Formula	Symmetry	Case	Method	Remark	Result
WO$_3$	No. 113	point defect Ta$_{W}$, 25% Ta doping	PW91	doubtful: the moment doesn't fit the electron count, so bands are partly filled on this k-mesh	total magnetization of the cell 0.552 μB; largest local magnetic moment (spin contribution) 0.093 μB
AlIn$_2$N$_3$	No. 156	point defect C$_{N}$ (site 1 of 6), 16.7% C doping	DFT (PBE)	doubtful	total magnetization of the cell 0.316 μB; largest local magnetic moment (spin contribution) 0.089 μB
GeSi$_2$N$_4$	No. 11	point defect V$_{Si}^{×}$ (site 2 of 2), supercell of 28 atoms	DFT (PBE)	doubtful	total magnetization of the cell 4 μB; largest local magnetic moment (spin contribution) 0.657 μB
ordered Ge$_{0.25}$Si$_{0.75}$	No. 156	point defect V$_{Si}^{×}$ (site 7 of 9), supercell of 36 atoms	DFT (PBE)	doubtful	total magnetization of the cell 0.368 μB; largest local magnetic moment (spin contribution) 0.025 μB
BeS$_2$	No. 66	point defect Lu$_{Be}$, +4.5% equibiaxial strain parallel to (001), Lu doping level 12.5%	PBEsol+D3	doubtful	total magnetization of the cell 0.310 μB; largest local magnetic moment (spin contribution) 0.022 μB
ZnCr2O4	I41/amd	P substituting for O, 1 in 16	r2SCAN+rVV10	-	total magnetization of the cell 1 μB; largest local magnetic moment (spin contribution) 2.447 μB
SiC	No. 119	point defect P$_{C}$, doped at 1 in 16, biaxially strained by +1% in the (001) plane	PBEsol0	doubtful	total magnetization of the cell 0.250 μB; largest local magnetic moment (spin contribution) 0.005 μB
BaZrO3	I4/mcm	As substituting for O (site 1 of 2), 1 in 18	DFT-LDA	doubtful	total magnetization of the cell 0.111 μB; largest local magnetic moment (spin contribution) 0.038 μB
Zr$_3$SiO$_8$	No. 215	point defect V$_{Zr}^{×}$, supercell of 48 atoms	r2SCAN+rVV10	-	total magnetization of the cell 4 μB; largest local magnetic moment (spin contribution) 0.656 μB
Cu$_2$MgO$_4$	No. 15	point defect Cu$_{Mg}^{×}$, supercell of 28 atoms	DFT (PBE)	-	total magnetization of the cell 1 μB; largest local magnetic moment (spin contribution) 0.533 μB
ordered In$_{0.25}$Al$_{0.75}$N	No. 156	point defect V$_{N}^{×}$ (site 1 of 4), supercell of 32 atoms	DFT (PBEsol)	doubtful	total magnetization of the cell 0.496 μB; largest local magnetic moment (spin contribution) 0.015 μB
AuAgF$_4$	No. 140	point defect O$_{F}$, 12.5% O doping	DFT (PBE)	-	total magnetization of the cell 1 μB; largest local magnetic moment (spin contribution) 0.318 μB
ZnWO4	P2/c	N substituting for O (2-fold site), 1 in 16	DFT (PBEsol)	-	total magnetization of the cell 1 μB; largest local magnetic moment (spin contribution) 0.452 μB
InSc$_2$N$_3$	No. 71	point defect Ge$_{N}$ (site 1 of 2), substitution level 1/15	DFT (PBE)	doubtful: the moment doesn't fit the electron count, so bands are partly filled on this k-mesh	total magnetization of the cell 0.784 μB; largest local magnetic moment (spin contribution) 0.153 μB
ordered Sn$_{0.2}$Si$_{0.8}$C	No. 160	point defect Li$_{i}^{×}$, supercell of 30 atoms	DFT (PBEsol)	doubtful: the moment doesn't fit the electron count, so bands are partly filled on this k-mesh	total magnetization of the cell 0.539 μB; largest local magnetic moment (spin contribution) 0.018 μB
LiHS	No. 26	point defect P$_{S}$ (site 1 of 2), substitution level 1/8	DFT-LDA	-	total magnetization of the cell 1 μB; largest local magnetic moment (spin contribution) 0.646 μB
HfGeTi2O8	P3	N substituting for O (next to 1 Hf and 1 Ti), 12.5% N	DFT (PBEsol)	-	total magnetization of the cell 1 μB; largest local magnetic moment (spin contribution) 0.542 μB
CdH$_2$O$_2$	-	point defect N$_{O}$ in a sheet, substitution level 1/14	r2SCAN meta-GGA	doubtful	total magnetization of the cell 1 μB
antifluorite Li2S	Fm-3m	neutral H interstitial, 48-atom cell	PBEsol+D3(BJ)	-	total magnetization of the cell 1 μB
MgLa$_4$OS$_6$	No. 186	point defect Mg$_{La}^{×}$ (10-fold site), supercell of 24 atoms	PBE+D3	doubtful	total magnetization of the cell 0.000 μB; largest local magnetic moment (spin contribution) 0.000 μB
ReNCl$_4$	No. 79	point defect Cl$_{N}^{×}$, supercell of 24 atoms	rev-vdW-DF2	doubtful: the moment doesn't fit the electron count, so bands are partly filled on this k-mesh	total magnetization of the cell 1.675 μB; largest local magnetic moment (spin contribution) 0.523 μB
Al$_3$CrO$_6$	No. 146	point defect Sn$_{Al}$ (site 2 of 3), substitution level 1/12	DFT (PBE)	-	total magnetization of the cell 13 μB; largest local magnetic moment (spin contribution) 3.043 μB
ordered In$_{1.5}$Al$_{0.5}$O$_3$	No. 146	point defect V$_{In}^{×}$ (site 2 of 3), supercell of 40 atoms	PBE+D4	-	total magnetization of the cell 3 μB; largest local magnetic moment (spin contribution) 0.526 μB
Li2TaNbO6	R3	Mo substituting for Nb, 1 in 4	DFT (PBE)	-	total magnetization of the cell 0.998 μB; largest local magnetic moment (spin contribution) 0.723 μB
tetragonal AuCsCl$_3$	No. 139	point defect Zn$_{Au}$ (4-fold site), substitution level 1/6	DFT (PBE)	doubtful	total magnetization of the cell 1 μB
HfSSe	No. 156	point defect Bi$_{Se}$, 11.1% Bi doping	WC	doubtful	total magnetization of the cell 0.091 μB; largest local magnetic moment (spin contribution) 0.021 μB
GeSi$_2$O$_6$	No. 5	point defect Ga$_{Si}$, substitution level 1/8	DFT (PBE)	-	total magnetization of the cell 1 μB; largest local magnetic moment (spin contribution) 0.145 μB
CrNaSe$_2$	No. 166	point defect Pt$_{Cr}$, 14.3% Pt doping	DFT (PBEsol)	doubtful: the moment doesn't fit the electron count, so bands are partly filled on this k-mesh	total magnetization of the cell 18.35 μB; largest local magnetic moment (spin contribution) 2.986 μB
perovskite NiKF$_3$	-	point defect V$_{K}^{×}$, supercell of 40 atoms	PBEsol+U	doubtful	total magnetization of the cell 0.124 μB; largest local magnetic moment (spin contribution) 1.816 μB
ordered Mg$_{0.25}$Zn$_{0.75}$O	No. 215	point defect Cu$_{Zn}$, 8.33% Cu doping	DFT (PBE)	-	total magnetization of the cell 1 μB; largest local magnetic moment (spin contribution) 0.574 μB
WMoS3Te	P3m1	As substituting for Te (next to 3 Mo), 16.7% As	DFT (PBE)	doubtful	total magnetization of the cell 0.000 μB; largest local magnetic moment (spin contribution) 0.000 μB
ReSTe	No. 119	point defect In$_{Re}$, substitution level 1/8	DFT (PBEsol)	doubtful: the moment doesn't fit the electron count, so bands are partly filled on this k-mesh	total magnetization of the cell 0.776 μB; largest local magnetic moment (spin contribution) 0.283 μB